Calculated properties

At the HISS level, a Be-for-Si substitution in α-quartz SiO₂ (total magnetization (μB): 0 for q = 0, 1 for q = -1) (remark: the spin is unsure; a lower electronic state was found; one vibration describes it poorly; such values missed their lab check) shows a Huang Rhys factor (charge 0, from the geometry of charge -1) of 70, an effective phonon energy (charge 0, along the 0/-1 configuration coordinate) of 42 meV, a Huang Rhys factor (charge -1, from the geometry of charge 0) of 270 and an effective phonon energy (charge -1, along the 0/-1 configuration coordinate) of 19 meV.
At the HSE06 on r2SCAN geometries level, an O atom (bonded to 3 In and 1 Zn at 2.06 to 2.23 Å) in low-density amorphous InGaZnO₄ (5.53 g/cm³) (no defects, quench #4) (remark: such values missed their lab check; a learned potential made the glass) shows a quadrupole coupling C_Q of ¹⁷O of 4.26 MHz.